| Formula | Space group | observed | Method | Remark | Heat of formation [eV/atom] |
|---|---|---|---|---|---|
| TaRuNiCu | Pmmm, No. 47 | - | MS0 | - | -0.22 |
| ScRhCuSi2 | I-4m2, No. 119 | - | hybrid DFT (HSE06) | doubtful: it includes the strain energy of another functional's geometry | -0.81 |
| HfPt2Se3Te3 | P3m1, No. 156 | - | rev-vdW-DF2 | - | -0.55 |
| TaPt8 | I4/mmm, No. 139 | - | DFT (r2SCAN) | - | -0.44 |
| Si3GeSn2 | I-4m2, No. 119 | - | PET-OMAD-S (machine-learned potential) | - | 0.12 |
| YNiGe | P4/nmm, No. 129 | - | TM | doubtful: it includes the strain energy of another functional's geometry | -0.81 |
| Ca2BN2Br | R-3m, No. 166 | - | PET-OMAD-S (machine-learned potential) | - | -1.52 |
| VNbWC3 | I4mm | - | WC | doubtful: it includes the strain energy of another functional's geometry | -0.31 |
| Mg3ZnTe4 | Pmm2, No. 25 | - | DFT-PBEsol | - | -0.71 |
| ZrVN | P3m1 | - | DFT (LDA) | - | -1.35 |
| MgScZnGa | Pmmm | - | DFT-PBEsol | - | -0.39 |
| orthorhombic LaGaO3 | Pnma | - | DFT (r2SCAN) | - | -2.97 |
| InGa5P3Bi3 | P3m1, No. 156 | - | WC | doubtful: it includes the strain energy of another functional's geometry | -0.01 |
| CdAsP | I212121 | - | DFT-PBEsol | - | -0.06 |
| La2Rh4Zn5In | Cmmm, No. 65 | - | DFT-PBEsol | - | -0.49 |
| Ga3AlP3N | Pmm2, No. 25 | - | BEEF-vdW | - | -0.43 |
| Y2Rh4AlGa3 | Amm2 | - | rSCAN | doubtful: it includes the strain energy of another functional's geometry | -0.91 |
| Li12Bi3Sb | Pm-3m, No. 221 | - | DFT-PBEsol | - | -0.59 |
| BeHg3Te4 | P-43m, No. 215 | - | hybrid DFT (HSE06) | - | -0.30 |
| YCuIn | P-62m, No. 189 | - | PET-MAD-S 1.6 (machine-learned potential) | - | -0.51 |
| Ra2ZrSnO6 | Fm-3m, No. 225 | - | DFT-PBEsol | - | -2.83 |
| Nb2MoZn | P4/mmm, No. 123 | - | MS0 | - | -0.09 |
| Li2IBr | I-42d, No. 122 | - | DFT (LDA) | doubtful: it includes the strain energy of another functional's geometry | -1.62 |
| YCu2GeP | I4mm | - | PET-OMat-S (machine-learned potential) | - | -0.58 |
| Sr2AgAs | R-3m, No. 166 | - | hybrid DFT (HSE06) | doubtful: it includes the strain energy of another functional's geometry | -0.76 |
| Ta2WSi6 | C222 | - | DFT (r2SCAN) | - | -0.38 |
| MgPd2Ga | Fm-3m, No. 225 | - | hybrid DFT (HSE06) | doubtful: it includes the strain energy of another functional's geometry | -0.87 |
| TiAgZnAl | Pmmm, No. 47 | - | MS-B86bl | doubtful: it includes the strain energy of another functional's geometry | -0.22 |
| Mg6SnAl | P4/mmm, No. 123 | - | r2SCAN+SOC | - | -0.06 |
| Co3PdSi4 | R3, No. 146 | - | DFT (LDA) | - | -0.64 |
| AuCu3 | Pmmm | AuCu3 (L12, Pm-3m): formation enthalpy = -26.8 kJ/mol | DFT-PBEsol | - | -0.02 |
| MgHgSi2As4 | I-4, No. 82 | - | WC | - | -0.18 |